DFT results

We ran r²SCAN with semicore states on an O atom (bonded to 2 In and 1 Ga at 1.88 to 2.18 Å) in amorphous InGaZnO_x (In/Ga/Zn molar ratio 1/3/2) (no defects, quench #3) (remark: such values missed their lab check; a learned potential made the glass) and found that its quadrupole coupling C_Q of ¹⁷O is 4.67 MHz.
When interstitial H near the a-Al₂O₃/a-In₃GaZn₂O₈ interface (0.5 Å inside a-In₃GaZn₂O₈ from interface 1, coordinated by 1 O (q = +1) or by 1 In and 1 Zn (q = -1)) is calculated with HSE06 (remark: one site in one model; a metastable level; the glass itself may hold the carrier; this method missed its lab check), the transition level above valence band of amorphous In3GaZn2O8 (0/-1) is 1.45 eV, the transition level below conduction band of amorphous In3GaZn2O8 (0/-1) is 0.82 eV, the transition level above valence band of amorphous Al2O3 (0/-1) is 1.27 eV and the transition level below conduction band of amorphous Al2O3 (0/-1) is 4.16 eV.
When the gas-phase dissociative electron attachment e⁻ + SnF4(NMe3) → SnF4⁻ + NMe3 is calculated with B2GP-PLYP-D3(BJ)//ωB97X-D3(BJ) (remark: not checked against measurements), the thermochemical threshold energy at 0 K is -0.92 eV.
When gas-phase negative ion formation via e⁻ + YOCl → YCl⁻ + O is calculated with r²SCAN-D4//ωB97X-D3(BJ) (remark: not checked against measurements), the thermochemical threshold energy at 0 K is 6.11 eV.
We ran HSE06-D3(BJ)//r²SCAN+rVV10 with a ωB97M-V cluster correction on the reaction Si2H6(g) → Si2H5* + H* (dissociative adsorption) at two bonded surface atoms (bare Ge and bare Ge) on otherwise hydrogen-covered germanium (110) surface (in-plane supercell area 1.36 nm²) (remark: r2SCAN+rVV10 missed its lab check on barriers) and found that its activation barrier (from the adsorbed state) is 0.88 eV, its transition-state energy (relative to the separated reactants) is 0.33 eV, its reverse barrier is 2.13 eV and its overall barrier (largest rise from any state to a later one) is 0.88 eV.
We ran PBEsol on polar orthorhombic ZrO₂ (space group 29) with cation-site Co at 6.25% and compensating O vacancies on 3.12% of the O sublattice (fully relaxed, one Zr₃₀Co₂O₆₂ SQS, uniform shift-across (SA) switching path through Pbcm, O passing through the cation planes) (remark: not checked against measurements) and found that its switching barrier is 118.5 meV per formula unit, its energy of the reversed state relative to the start, with the dopants left in place is 0.2 meV per formula unit and its spontaneous polarization (half the charge switched along c) is 65.2 μC/cm².
We ran ωB97M-V without VV10//ωB97X-D3(BJ) on gaseous HfH(iPr)3 (name: hydridotriisopropylhafnium) (remark: not checked against measurements) and found that its mean static electronic polarizability is 23.7 Å³.
We ran r²SCAN+rVV10//rev-vdW-DF2 on Cu(dmap)2 adsorbed on Cu(111) (dmap: 1-dimethylamino-2-propoxide) (remark: the same calculation in rev-vdW-DF2 missed its lab check) and found that its adsorption energy (negative if bound) is -2.65 eV and its formation energy (against Cu(s), CH4(g), H2O(g), NH3(g) and H2(g)) is 8.88 eV.
When gaseous SeH(NCO)⁺ (doublet, cation of: hydrido(isocyanato)selenium) is calculated with ωB97X-D3(BJ), the Hirshfeld charge on the Se atom is 0.65 e, the Hirshfeld charge on the H atom is 0.14 e, the Hirshfeld charge on the isocyanato ligand is 0.22 e, the Hirshfeld spin population on the Se atom is 0.67, the Hirshfeld spin population on the H atom is 0.01 and the Hirshfeld spin population on the isocyanato ligand is 0.32.
When indium-site zinc in monoclinic InAl₇N₈ in Cm, #8 (chemically ordered alloy) is calculated with DD-RSH-CAM (remark: a charge may not be stable; a lower state may be missing; this method missed its lab check on levels), the zero phonon line (electron capture at charge 0) is 3.81 eV, the relaxation energy (electron capture at charge 0) is 0.84 eV, the mean phonon energy (electron capture at charge 0) is 67 meV, the lower bound on the Huang Rhys factor (electron capture at charge 0) is 12.5, the classical barrier to nonradiative capture (electron capture at charge 0) is 2.62 eV and the emission peak if radiative (electron capture at charge 0) is 2.97 eV.
When WF₆ on the (0001) face of hydroxylated hexagonal La₂O₃ with 10.0 OH/nm² (molecular adsorption, coverage 0.83 nm⁻²) is calculated with HSE06-D3//r²SCAN+rVV10 (remark: not checked against measurements; partly dissociated, with a bond stretched by over 18%; one of several forms of this termination; the surface is metastable, as it has a lower form; a bond of the surface opens), the adsorption energy (negative if bound) is -3.71 eV.
We ran r²SCAN+rVV10 on the P21/c monoclinic phase of HfO₂ with Y dopants on 6.25% of cation sites and Nb co-dopants on 6.25% (in-plane cell vectors of the polar phase's (001) plane scaled by -2% biaxial strain, own orientation of lowest energy, one special quasi-random Hf₂₈Y₂Nb₂O₆₄ cell) and found that its effective coordination number of O is 3.4 and its mean bond length of O is 2.107 Å.